DFT results

MACE-MPA-0 (machine-learned potential) run on Au5CuSn6 (10-10) surface (space group P-3m1, trigonal), 3.8 Å thick finished: surface energy = 0.4 J/m²
PET-OMat-S+D3(BJ) (machine-learned potential) run on CdZnS2 (space group P3m1) finished: volume = 22 Å³ per atom
DFT-LDA run on Co2HgTi (110) surface (space group Fm-3m, cubic), 4.3 Å thick finished: computed band gap = 0.0 eV
rigid-ion Morse (force field) run on BaCaTi2O6 (space group P4/mmm) finished: volume = 12 Å³ per atom
DFT (PBE) run on Mg2O6SiTi (space group R3, rhombohedral), neutral titanium-site vacancy, 40 atoms/cell finished: computed widest gap near the Fermi level = 2.406 eV, computed gap between filled and empty levels = 0.000 eV
DFT-LDA run on GaP (space group R-3m), neutral H interstitial, 28-atom cell finished: computed widest gap near the Fermi level = 0.798 eV, computed gap between filled and empty levels = 0.000 eV [expt.: undoped GaP (F-43m): band gap = 2.24 eV (300 K)]
DFT-LDA run on CoNiSi2Zr (100) surface (space group I-4m2, tetragonal), 5.6 Å thick finished: work function = 4.7 eV
DFT (PBEsol) run on gallium phosphate (100) surface (space group I-4, tetragonal), 9.9 Å thick finished: electron affinity = 5.3 eV
rev-vdW-DF2 run on GeSb2Se4 (space group R3m, rhombohedral), two-dimensional crystal, 1 ML finished: formation energy = -0.2 eV per atom
DFT (PBE) run on MgO3Sn2 (010) surface (space group P2_1/m, monoclinic), 8.0 Å thick finished: surface energy = 0.5 J/m²
hybrid DFT (HSE06) run on O10SbTaV2 (space group P4, tetragonal), neutral antimony on the vanadium site, 28 atoms/cell finished: computed widest gap near the Fermi level = 3.403 eV, computed gap between filled and empty levels = 3.403 eV
PBEsol+U run on Li2MnN2 (space group P-3m1, trigonal), neutral nitrogen-site vacancy, 45 atoms/cell finished: net spin moment of the cell = 28 μB, largest spin moment on one atom = 3.563 μB